With HSE, we obtain for Mg on the Hf site complexed with S on the O site in monoclinic hafnia (remark: Mg_Hf–S_O(+4) may not be converged) an E_bind ((Mg_Hf–S_O)•••• formed from Mg_Hf× + S_O••••, positive = bound) of 4.25 eV.